Computed values

Compound; Symmetry; Case; Method; Remark; Result
MgCd2Se2S; Cmc21; Mg vacancy; HSE06; -; "transition level ε(2+/0) measured from the VBM 0.83 eV; transition level ε(2+/0) measured down from the CBM 1.63 eV; transition level ε(0/2−) measured from the VBM 1.19 eV; transition level ε(0/2−) measured down from the CBM 1.27 eV"
zinc-blende GaP; F-43m; vacancy of Ga next to a vacancy of P; r2SCAN; -; "transition level ε(2+/1+) measured from the VBM -0.11 eV; transition level ε(1+/0) measured from the VBM 0.18 eV; transition level ε(0/2−) measured from the VBM 0.69 eV; transition level ε(2−/3−) measured from the VBM 1.66 eV"
tin telluride SnTe; No. 62; Nd atom occupying a Sn lattice site; HSE06; 4f levels left out; "transition level ε(1+/0) measured from the VBM 0.47 eV; donor ionization energy (1+/0) 0.00 eV"
ordered CdSe0.5S0.5; P3m1, no. 156; hydrogen interstitial (H_i); HSE06; -; "transition level ε(1+/0) measured from the VBM 1.71 eV; donor ionization energy (1+/0) 0.02 eV"
MgCd7Te8; F-43m; Al on Mg's site; HSE06; -; "transition level ε(1+/0) measured from the VBM 1.74 eV; donor ionization energy (1+/0) 0.02 eV"
Ga5P3Se3; Pmm2; P vacancy, site 1c at 0.5 0 0.75; r2SCAN with HSE06 band edges; further charges may be stable; "acceptor ionization energy (0/1−) 0.36 eV; transition level ε(0/1−) measured down from the CBM 1.23 eV; transition level ε(1−/2−) measured from the VBM 1.46 eV; transition level ε(1−/2−) measured down from the CBM 0.13 eV; transition level ε(2−/3−) measured from the VBM 1.49 eV; transition level ε(2−/3−) measured down from the CBM 0.11 eV"
pyrochlore La2Hf2O7; -; hydrogen interstitial (H_i); HSE06; -; "transition level ε(1+/1−) measured from the VBM 3.59 eV; transition level ε(1+/1−) measured down from the CBM 2.39 eV"
CdAs2; I4122, no. 98; substitutional selenium impurity at the arsenic site (SeAs); r2SCAN+rVV10 with HSE06 band edges; further charges may be stable; "transition level ε(1+/0) measured from the VBM 0.92 eV; donor ionization energy (1+/0) 0.01 eV"
YCuOSe; P4/nmm, no. 129; substitutional magnesium impurity at the yttrium site (MgY); HSE06; -; "acceptor ionization energy (0/1−) 0.04 eV; transition level ε(0/1−) measured down from the CBM 2.39 eV"
guanajuatite (Bi2Se3); -; substitutional lead impurity at the bismuth site (PbBi), 4c lattice site at (0.01, 0.25, 0.17) in reduced coordinates; r2SCAN+rVV10 with HSE06 band edges; -; "transition level ε(1+/1−) measured from the VBM 0.41 eV; transition level ε(1+/1−) measured down from the CBM 1.12 eV"
Y2Te3; R-3m, no. 166; native yttrium interstitial (Y_i); HSE06; further charges may be stable; "transition level ε(3+/2+) measured from the VBM 0.69 eV; transition level ε(3+/2+) measured down from the CBM 0.82 eV; transition level ε(2+/1+) measured from the VBM 1.06 eV; transition level ε(2+/1+) measured down from the CBM 0.45 eV"
ordered Cd0.5Zn0.5Se; I-42d, no. 122; hydrogen interstitial (H_i); HSE06; -; "transition level ε(1+/1−) measured from the VBM 1.69 eV; transition level ε(1+/1−) measured down from the CBM 0.21 eV"
Li2W2O7; P-1; interstitial Li; r2SCAN with HSE06 band edges; -; "transition level ε(1+/0) measured from the VBM 4.10 eV; donor ionization energy (1+/0) 1.01 eV"
ordered CdTe0.75S0.25; Pmm2, no. 25; substitutional fluorine impurity at the sulfur site (FS); DD-RSH-CAM; -; "transition level ε(1+/1−) measured from the VBM 1.40 eV; transition level ε(1+/1−) measured down from the CBM 0.30 eV"
YBS3O12; C2/c, no. 15; substitutional magnesium impurity at the yttrium site (MgY); DD-RSH-CAM; further charges may be stable; "acceptor ionization energy (0/1−) 2.94 eV; transition level ε(0/1−) measured down from the CBM 7.65 eV"
BaAgSeF; P4/nmm; Se vacancy; r2SCAN with HSE06 band edges; -; "transition level ε(2+/1+) measured from the VBM 0.66 eV; transition level ε(2+/1+) measured down from the CBM 1.60 eV; transition level ε(1+/0) measured from the VBM 0.68 eV; donor ionization energy (1+/0) 1.58 eV"
AgCu2AsS4; I-42m; Sr on Ag's site; r2SCAN with HSE06 band edges; -; "transition level ε(1+/0) measured from the VBM 1.18 eV; donor ionization energy (1+/0) 0.01 eV"
Cu2HfTe2S; C2/m, no. 12; substitutional fluorine impurity at the sulfur site (FS); HSE06; -; "transition level ε(1+/0) measured from the VBM 0.38 eV; donor ionization energy (1+/0) 0.03 eV"
ordered Hf0.5Ti0.5O2; P-1, no. 2; substitutional fluorine impurity at the oxygen site (FO), lattice site 2i, frac. coords [0.22, 0.08, 0.88]; HSE06; -; "transition level ε(1+/0) measured from the VBM 3.69 eV; donor ionization energy (1+/0) 1.27 eV"
LiBO2; I-42d, no. 122; vacancy on the boron sublattice (VB); r2SCAN with HSE06 band edges; -; "transition level ε(2−/3−) measured from the VBM 4.34 eV; transition level ε(2−/3−) measured down from the CBM 4.88 eV"
ordered Mg0.5Hg0.25Cd0.25S; I-42m, no. 121; antisite mercury on the cadmium sublattice (HgCd); r2SCAN with HSE06 band edges; -; "transition level ε(2+/0) measured from the VBM 0.25 eV; transition level ε(2+/0) measured down from the CBM 2.33 eV"
2H-WS2; -; antisite sulfur on the tungsten sublattice (SW); r2SCAN+rVV10 with HSE06 band edges; -; "acceptor ionization energy (0/1−) 0.88 eV; transition level ε(0/1−) measured down from the CBM 0.70 eV; transition level ε(1−/2−) measured from the VBM 1.54 eV; transition level ε(1−/2−) measured down from the CBM 0.03 eV"
SnTe3O8; Ia-3, no. 206; substitutional carbon impurity at the oxygen site (CO), 16c lattice site at (0.17, 0.17, 0.17) in reduced coordinates; HSE06; further charges may be stable; "transition level ε(4+/2−) measured from the VBM 2.89 eV; transition level ε(4+/2−) measured down from the CBM 1.76 eV"
BaZn3V2O8(OH)2; R-3m, no. 166; substitutional aluminum impurity at the zinc site (Al_Zn); HSE06; "further charges may be stable; By its imaginary polar vibration the perfect crystal would distort at 0 K, and these numbers are for the undistorted form"; "transition level ε(1+/0) measured from the VBM 3.39 eV; donor ionization energy (1+/0) 1.26 eV"
baddeleyite-type HfO2; -; strontium–vacancy complex (SrHf–VO); HSE06; at or just beyond a band edge in HSE06; "transition level ε(2−/3−) measured from the VBM 5.70 eV; transition level ε(2−/3−) measured down from the CBM -0.01 eV"
Bi4(P2Se6)3; P-1, no. 2; substitutional sulfur impurity at the selenium site (SSe), lattice site 2i, frac. coords [0.17, 0.78, 0.3]; r2SCAN+rVV10 with HSE06 band edges; -; "transition level ε(1+/0) measured from the VBM 0.07 eV; donor ionization energy (1+/0) 1.98 eV"
Ga4SnS7; Pc; interstitial S; HSE06; -; "transition level ε(2+/0) measured from the VBM 1.08 eV; transition level ε(2+/0) measured down from the CBM 2.16 eV; transition level ε(0/2−) measured from the VBM 2.27 eV; transition level ε(0/2−) measured down from the CBM 0.97 eV"
Cu2HgSiTe2S2; C2, no. 5; substitutional iron impurity at the copper site (FeCu); r2SCAN with HSE06 band edges; -; "transition level ε(1+/0) measured from the VBM 0.82 eV; donor ionization energy (1+/0) 0.19 eV"
CaMg2Bi2; P-3m1; Bi vacancy; r2SCAN+rVV10 with HSE06 band edges; -; "transition level ε(1+/0) measured from the VBM 0.74 eV; donor ionization energy (1+/0) 0.38 eV; acceptor ionization energy (0/1−) 1.10 eV; transition level ε(0/1−) measured down from the CBM 0.02 eV"
Ga2O3; Pbcn, no. 60; substitutional magnesium impurity at the gallium site (MgGa); DD-RSH-CAM; -; "transition level ε(1+/1−) measured from the VBM 1.93 eV; transition level ε(1+/1−) measured down from the CBM 3.52 eV"
SbO(AsO4); P212121, no. 19; substitutional tungsten impurity at the antimony site (WSb); HSE06; further charges may be stable; "transition level ε(1+/0) measured from the VBM 3.35 eV; donor ionization energy (1+/0) 0.62 eV"
AuInS; P21/c, no. 14; substitutional chromium impurity at the indium site (CrIn); r2SCAN with HSE06 band edges; further charges may be stable; "transition level ε(1+/0) measured from the VBM 0.25 eV; donor ionization energy (1+/0) 1.13 eV; acceptor ionization energy (0/1−) 0.95 eV; transition level ε(0/1−) measured down from the CBM 0.44 eV"